crystal & space group & functional & n_⊥c (λ = 589 nm) & RI at 589 nm (along c) \\
\hline
Sr14Sn3As12 & R3, no. 146 & r2SCAN+rVV10 shifted to the HSE06 gap & 4.16 & 3.47 \\